Compound, Space group, System, Functional, Result
Hg2ZnTeS2, Imm2, "(100) surface, 6.4 Å film", DFT (PBE), electron affinity 4.4 eV
Au1 Cu2 Sn3, "C2/m, No. 12", "(110) face, slab thickness = 12.4 Å", PET-OMAD-S (machine-learned potential), surface energy 0.9 J/m2
B2 Cu1 Ir2 Pd1, "Cc, No. 9", "neutral antisite copper on the boron sublattice (next to 1 Cu, 4 Ir and 2 Pd), cell size N_atoms = 24", DFT (PBE), mean outward shift of the defect site's first shell of neighbours 0.154 Å; largest shift of a host atom 0.317 Å
ordered In₀.₅Ga₀.₅N, "R3m, No. 160", "substitutional germanium on the gallium site, 1/7 substitution", DFT-LDA, calculated gap between filled and empty levels 0.000 eV